First-principles data

- SrIn2Ge2 [P-3m1]: r2SCAN d_NN(In–Ge) 2.73 Å, d_NN(Sr–Ge) 3.24 Å